Cu2ZnSnS3Se [P1] by HSEsol → calculated E_gap 1.27 eV